Calculated properties

An In atom (bonded to 5 O; 3.26 Å from the defect) at an O vacancy (charge 0; the missing O was bonded to 4 In; nearest metals In at 1.7 Å, In at 2.2 Å, In at 2.4 Å, In at 2.8 Å and In at 3.3 Å) in amorphous In-Ga oxide (In:Ga = 3:1) was studied in DFT-r2SCAN (remark: not checked against measurements; a learned potential made the glass; it may ionize in a larger cell; with the core hole its sign may differ), where its In 1s binding energy shift in the initial-state approximation, relative to the In mean in the pristine film equals -0.23 eV and its initial-state indium 1s core-electron binding energy minus that of the same atom without the defect equals 0.03 eV.
Within DFT-r2SCAN, an In atom (neighbours O at 2.09, 2.10, 2.13, 2.30 and 2.38 Å; H at 1.81 Å; nearest metal Ga at 3.00 Å; 1.81 Å from the defect) at interstitial H (charge -1; as H on metal; nearest metals In at 1.8 Å, Ga at 1.9 Å, Ga at 2.6 Å, In at 2.7 Å and Ga at 3.2 Å) in amorphous In-Ga-O with In:Ga = 1:2 (remark: not checked against measurements; a learned potential made the glass; usually not the lowest form at this charge; without the cell's charged background, about 0.2 eV higher per unit of positive charge; with the core hole its sign may differ) is found to have an In 1s binding energy shift in the initial-state approximation, relative to the In mean in the pristine film of -0.09 eV and an initial-state indium 1s core-electron binding energy minus that of the same atom without the defect of -0.37 eV.
Within DFT-r2SCAN, an In atom (bonded to 6 O; 2.80 Å from the defect) at interstitial H (charge +1; as a hydroxyl; nearest metals Ga at 2.5 Å, In at 2.6 Å, In at 2.7 Å, In at 2.8 Å and In at 2.8 Å) in amorphous In-Ga-Zn oxide (In:Ga:Zn = 3:2:1) (remark: not checked against measurements; a learned potential made the glass; without the cell's charged background, about 0.2 eV higher per unit of positive charge; with the core hole its sign may differ) is found to have an In 1s binding energy shift in the initial-state approximation, relative to the In mean in the pristine film of -0.07 eV and an initial-state indium 1s core-electron binding energy minus that of the same atom without the defect of 0.25 eV.
An In atom (bonded to 5 O and 1 H; to 6 O without the defect; 2.08 Å from the defect) at an O vacancy holding two H (charge +2; as one H on metal and a hydroxyl; the missing O was bonded to 1 In and 2 Zn; nearest metals Zn at 1.9 Å, Zn at 2.0 Å, In at 2.1 Å, In at 3.3 Å and Ga at 3.4 Å) in amorphous 3:1:2 indium-gallium-zinc oxide was studied in DFT-r2SCAN (remark: not checked against measurements; a learned potential made the glass; without the cell's charged background, about 0.2 eV higher per unit of positive charge; with the core hole its sign may differ), where its In 1s binding energy shift in the initial-state approximation, relative to the In mean in the pristine film equals 0.66 eV and its initial-state indium 1s core-electron binding energy minus that of the same atom without the defect equals 0.75 eV.
An In atom (bonded to 6 O; 2.80 Å from the defect) at interstitial H (charge +1; as a hydroxyl; nearest metals Zn at 2.4 Å, Zn at 2.4 Å, Zn at 2.5 Å, Zn at 2.6 Å and In at 2.8 Å) in amorphous In-Zn-O with In:Zn = 1:2 was studied in DFT-r2SCAN (remark: not checked against measurements; a learned potential made the glass; without the cell's charged background, about 0.2 eV higher per unit of positive charge; with the core hole its sign may differ), where its In 1s binding energy shift in the initial-state approximation, relative to the In mean in the pristine film equals 0.27 eV and its initial-state indium 1s core-electron binding energy minus that of the same atom without the defect equals 0.25 eV.
An In atom (with a share of the trapped electrons; neighbours O at 2.07, 2.16 and 2.23 Å; nearest metal Ga at 2.64 Å; 1.25 Å from the defect) at an O vacancy (charge 0; the missing O was bonded to 1 In, 1 Ga and 1 Zn; nearest metals In at 1.3 Å, Ga at 1.7 Å, Zn at 3.2 Å, In at 3.4 Å and Zn at 3.5 Å) in amorphous 1:2:1 indium-gallium-zinc oxide was studied in DFT-r2SCAN (remark: not checked against measurements; a learned potential made the glass; includes a lasting rearrangement of the glass; with the core hole its sign may differ), where its In 1s binding energy shift in the initial-state approximation, relative to the In mean in the pristine film equals 0.61 eV and its initial-state indium 1s core-electron binding energy minus that of the same atom without the defect equals 0.03 eV.
An In atom (bonded to 6 O; 3.95 Å from the defect) at interstitial H (charge -1; as a hydroxyl; nearest metals In at 2.6 Å, In at 2.7 Å, In at 2.7 Å, In at 2.8 Å and In at 2.9 Å) in In2O3 (amorphous) was studied in DFT-r2SCAN (remark: not checked against measurements; a learned potential made the glass; it may ionize in a larger cell; metals trap two of the electrons, and in HSE06 such forms are almost never as stable as charge +1; includes a lasting rearrangement of the glass; without the cell's charged background, about 0.2 eV higher per unit of positive charge; with the core hole its sign may differ), where its In 1s binding energy shift in the initial-state approximation, relative to the In mean in the pristine film equals -0.70 eV and its initial-state indium 1s core-electron binding energy minus that of the same atom without the defect equals -0.14 eV.
An In atom (bonded to 6 O; 3.65 Å from the defect) at an O vacancy (charge 0; the missing O was bonded to 1 In and 2 Zn; nearest metals In at 1.3 Å, Zn at 1.7 Å, Zn at 2.7 Å, Zn at 2.8 Å and Zn at 3.2 Å) in amorphous 5:1:6 indium-gallium-zinc oxide was studied in DFT-r2SCAN (remark: not checked against measurements; a learned potential made the glass; includes a lasting rearrangement of the glass; with the core hole its sign may differ), where its In 1s binding energy shift in the initial-state approximation, relative to the In mean in the pristine film equals 0.01 eV and its initial-state indium 1s core-electron binding energy minus that of the same atom without the defect equals 0.13 eV.
Within DFT-r2SCAN, an In atom (bonded to 5 O; 3.78 Å from the defect) at an O vacancy with one H 3.4 Å away (charge -1; as H on metal; the missing O was bonded to 1 In, 1 Ga and 2 Zn; the metals nearest to the vacant site are In at 1.4 Å, In at 2.1 Å, In at 2.1 Å, Zn at 3.0 Å and Ga at 3.4 Å) in amorphous 4:2:3 indium-gallium-zinc oxide (remark: not checked against measurements; a learned potential made the glass; metals trap two of the electrons, and in HSE06 such forms are almost never as stable as charge +1; without the cell's charged background, about 0.2 eV higher per unit of positive charge; with the core hole its sign may differ) is found to have an In 1s binding energy shift in the initial-state approximation, relative to the In mean in the pristine film of 0.01 eV and an initial-state indium 1s core-electron binding energy minus that of the same atom without the defect of -0.08 eV.
Within DFT-r2SCAN, an In atom (bonded to 6 O; 3.89 Å from the defect) at an O vacancy with one H 4.2 Å away (charge -1; as H on metal; the missing O was bonded to 1 In and 2 Ga; the metals nearest to the vacant site are Zn at 1.7 Å, In at 1.8 Å, In at 2.3 Å, In at 2.4 Å and Ga at 3.5 Å) in amorphous In-Ga-Zn oxide (In:Ga:Zn = 4:1:1) (remark: not checked against measurements; a learned potential made the glass; metals trap two of the electrons, and in HSE06 such forms are almost never as stable as charge +1; without the cell's charged background, about 0.2 eV higher per unit of positive charge; with the core hole its sign may differ) is found to have an In 1s binding energy shift in the initial-state approximation, relative to the In mean in the pristine film of -0.14 eV and an initial-state indium 1s core-electron binding energy minus that of the same atom without the defect of 0.09 eV.
An In atom (with a share of the trapped electrons; neighbours O at 2.23, 2.24, 2.28, 2.36 and 2.45 Å; nearest metal Zn at 2.61 Å; 3.31 Å from the defect) at interstitial H (charge -1; as a hydroxyl; nearest metals Ga at 2.3 Å, Ga at 2.5 Å, Ga at 2.5 Å, Ga at 2.9 Å and In at 3.3 Å) in amorphous In-Ga-Zn oxide (In:Ga:Zn = 1:4:1) was studied in DFT-r2SCAN (remark: not checked against measurements; a learned potential made the glass; metals trap two of the electrons, and in HSE06 such forms are almost never as stable as charge +1; includes a lasting rearrangement of the glass; without the cell's charged background, about 0.2 eV higher per unit of positive charge; with the core hole its sign may differ), where its In 1s binding energy shift in the initial-state approximation, relative to the In mean in the pristine film equals -0.25 eV and its initial-state indium 1s core-electron binding energy minus that of the same atom without the defect equals 0.20 eV.
An In atom (bonded to 6 O; 2.44 Å from the defect) at an O vacancy (charge +2; the missing O was bonded to 4 In; nearest metals In at 2.3 Å, In at 2.4 Å, In at 2.4 Å, Zn at 2.8 Å and In at 3.3 Å) in amorphous 1:1:2 indium-gallium-zinc oxide was studied in DFT-r2SCAN (remark: not checked against measurements; a learned potential made the glass; includes a lasting rearrangement of the glass; without the cell's charged background, about 0.2 eV higher per unit of positive charge; with the core hole its sign may differ), where its In 1s binding energy shift in the initial-state approximation, relative to the In mean in the pristine film equals 0.19 eV and its initial-state indium 1s core-electron binding energy minus that of the same atom without the defect equals -0.11 eV.
Within DFT-r2SCAN, an In atom (bonded to 6 O; 2.74 Å from the defect) at an O vacancy holding one H (charge +1; as H on metal; the missing O was bonded to 4 In; nearest metals In at 2.0 Å, In at 2.4 Å, In at 2.5 Å, In at 2.7 Å and Zn at 3.1 Å) in amorphous In-Zn oxide (In:Zn = 5:1) (remark: not checked against measurements; a learned potential made the glass; without the cell's charged background, about 0.2 eV higher per unit of positive charge; with the core hole its sign may differ) is found to have an In 1s binding energy shift in the initial-state approximation, relative to the In mean in the pristine film of 0.58 eV and an initial-state indium 1s core-electron binding energy minus that of the same atom without the defect of 0.42 eV.
Within DFT-r2SCAN, an In atom (bonded to 5 O; 2.65 Å from the defect) at an O vacancy (charge 0; the missing O was bonded to 3 In and 1 Zn; nearest metals In at 2.0 Å, In at 2.1 Å, Zn at 2.5 Å, In at 2.7 Å and Zn at 2.9 Å) in amorphous 3:1:1 indium-gallium-zinc oxide (remark: not checked against measurements; a learned potential made the glass; it may ionize in a larger cell; with the core hole its sign may differ) is found to have an In 1s binding energy shift in the initial-state approximation, relative to the In mean in the pristine film of 0.39 eV and an initial-state indium 1s core-electron binding energy minus that of the same atom without the defect of 0.08 eV.
Within DFT-r2SCAN, an In atom (bonded to 5 O and 1 H; to 6 O without the defect; 2.16 Å from the defect) at an O vacancy holding two H (charge 0; as two H on metals; the missing O was bonded to 4 In; nearest metals In at 2.1 Å, In at 2.3 Å, In at 2.4 Å, In at 2.8 Å and Zn at 3.7 Å) in amorphous In-Zn oxide (In:Zn = 2:1) (remark: not checked against measurements; a learned potential made the glass; with the core hole its sign may differ) is found to have an In 1s binding energy shift in the initial-state approximation, relative to the In mean in the pristine film of 0.34 eV and an initial-state indium 1s core-electron binding energy minus that of the same atom without the defect of 0.23 eV.
Within DFT-r2SCAN, an In atom (bonded to 4 O; 3.89 Å from the defect) at an O vacancy holding one H (charge -1; as H on metal; the missing O was bonded to 3 In and 1 Zn; nearest metals In at 1.7 Å, Zn at 1.7 Å, In at 2.1 Å, In at 2.5 Å and Ga at 3.6 Å) in InGaZnO4 (amorphous) (remark: not checked against measurements; a learned potential made the glass; it may ionize in a larger cell; metals trap two of the electrons, and in HSE06 such forms are almost never as stable as charge +1; without the cell's charged background, about 0.2 eV higher per unit of positive charge; with the core hole its sign may differ) is found to have an In 1s binding energy shift in the initial-state approximation, relative to the In mean in the pristine film of -0.08 eV and an initial-state indium 1s core-electron binding energy minus that of the same atom without the defect of 0.04 eV.
Within DFT-r2SCAN, an In atom (bonded to 4 O; 3.52 Å from the defect) at interstitial H (charge +1; as a hydroxyl; nearest metals Ga at 2.5 Å, Ga at 2.6 Å, In at 2.8 Å, Ga at 2.8 Å and Ga at 2.8 Å) in amorphous In-Ga oxide (In:Ga = 1:5) (remark: not checked against measurements; a learned potential made the glass; includes a lasting rearrangement of the glass; without the cell's charged background, about 0.2 eV higher per unit of positive charge; with the core hole its sign may differ) is found to have an In 1s binding energy shift in the initial-state approximation, relative to the In mean in the pristine film of 0.20 eV and an initial-state indium 1s core-electron binding energy minus that of the same atom without the defect of -0.15 eV.
An In atom (bonded to 5 O; 3.59 Å from the defect) at interstitial H (charge -1; as a hydroxyl; nearest metals Zn at 2.4 Å, Zn at 2.5 Å, Ga at 2.5 Å, In at 2.8 Å and Ga at 3.0 Å) in amorphous 2:1:3 indium-gallium-zinc oxide was studied in DFT-r2SCAN (remark: not checked against measurements; a learned potential made the glass; metals trap two of the electrons, and in HSE06 such forms are almost never as stable as charge +1; includes a lasting rearrangement of the glass; without the cell's charged background, about 0.2 eV higher per unit of positive charge; with the core hole its sign may differ), where its In 1s binding energy shift in the initial-state approximation, relative to the In mean in the pristine film equals -0.24 eV and its initial-state indium 1s core-electron binding energy minus that of the same atom without the defect equals 0.00 eV.
Within DFT-r2SCAN, an In atom (neighbours O at 2.09, 2.09, 2.11, 2.15, 2.23 and 2.61 Å; nearest metal Ga at 3.23 Å) in amorphous In-Ga-Zn oxide (In:Ga:Zn = 2:3:1) (defect-free, quenched sample 7) (remark: not checked against measurements; a learned potential made the glass) is found to have an In 1s binding energy shift in the initial-state approximation, relative to the In mean in the pristine film of -0.26 eV.
An In atom (with a share of the trapped electrons; neighbours O at 2.07, 2.14, 2.15 and 2.15 Å; nearest metal In at 2.95 Å; 4.33 Å from the defect) at interstitial H (charge -1; as a hydroxyl; nearest metals In at 2.4 Å, In at 2.5 Å, In at 2.7 Å, In at 2.9 Å and Ga at 3.2 Å) in amorphous 10:1:1 indium-gallium-zinc oxide was studied in DFT-r2SCAN (remark: not checked against measurements; a learned potential made the glass; it may ionize in a larger cell; metals trap two of the electrons, and in HSE06 such forms are almost never as stable as charge +1; includes a lasting rearrangement of the glass; without the cell's charged background, about 0.2 eV higher per unit of positive charge; with the core hole its sign may differ), where its In 1s binding energy shift in the initial-state approximation, relative to the In mean in the pristine film equals 0.45 eV and its initial-state indium 1s core-electron binding energy minus that of the same atom without the defect equals 0.48 eV.
Within DFT-r2SCAN, an In atom (bonded to 6 O; 3.31 Å from the defect) at interstitial H (charge +1; as a hydroxyl; nearest metals In at 2.5 Å, In at 2.6 Å, In at 2.8 Å, Ga at 2.9 Å and In at 3.0 Å) in amorphous In-Ga-O with In:Ga = 2:1 (remark: not checked against measurements; a learned potential made the glass; includes a lasting rearrangement of the glass; without the cell's charged background, about 0.2 eV higher per unit of positive charge; with the core hole its sign may differ) is found to have an In 1s binding energy shift in the initial-state approximation, relative to the In mean in the pristine film of -0.15 eV and an initial-state indium 1s core-electron binding energy minus that of the same atom without the defect of -0.06 eV.
An In atom (neighbours O at 2.07, 2.09, 2.09, 2.13 and 2.27 Å; nearest metal Zn at 3.03 Å; 2.8 Å from the defect) at interstitial H (charge +1; as a hydroxyl; nearest metals Zn at 2.4 Å, Zn at 2.5 Å, Zn at 2.7 Å, In at 2.8 Å and Zn at 3.0 Å) in amorphous In-Zn-O with In:Zn = 1:3 was studied in DFT-r2SCAN (remark: not checked against measurements; a learned potential made the glass; without the cell's charged background, about 0.2 eV higher per unit of positive charge; with the core hole its sign may differ), where its In 1s binding energy shift in the initial-state approximation, relative to the In mean in the pristine film equals 0.14 eV and its initial-state indium 1s core-electron binding energy minus that of the same atom without the defect equals 0.47 eV.
An In atom (bonded to 5 O; 3.72 Å from the defect) at interstitial H (charge -1; as H on metal; nearest metals Zn at 1.6 Å, Zn at 1.8 Å, Ga at 2.5 Å, Zn at 3.1 Å and In at 3.2 Å) in amorphous 1:3:6 indium-gallium-zinc oxide was studied in DFT-r2SCAN (remark: not checked against measurements; a learned potential made the glass; usually not the lowest form at this charge; without the cell's charged background, about 0.2 eV higher per unit of positive charge; with the core hole its sign may differ), where its In 1s binding energy shift in the initial-state approximation, relative to the In mean in the pristine film equals -0.02 eV and its initial-state indium 1s core-electron binding energy minus that of the same atom without the defect equals 0.04 eV.
Within DFT-r2SCAN, an In atom (bonded to 4 O; 2.45 Å from the defect) at interstitial H (charge +1; as a hydroxyl; nearest metals In at 2.4 Å, Ga at 2.4 Å, Ga at 2.5 Å, In at 2.6 Å and In at 3.8 Å) in amorphous In-Ga-O with In:Ga = 1:1 (remark: not checked against measurements; a learned potential made the glass; without the cell's charged background, about 0.2 eV higher per unit of positive charge; with the core hole its sign may differ) is found to have an In 1s binding energy shift in the initial-state approximation, relative to the In mean in the pristine film of 0.73 eV and an initial-state indium 1s core-electron binding energy minus that of the same atom without the defect of -0.01 eV.